At the scalar-relativistic PBE0 level, the Al + Tl system (two neutral atoms in free space) (lowest-lying state found, central collision (b = 0), energy in the centre-of-mass frame) (remark: not checked against measurements) shows a distance of closest approach (at 300 eV) of 0.821 Å, a distance of closest approach (at 1000 eV) of 0.575 Å and a distance of closest approach (at 3000 eV) of 0.3996 Å.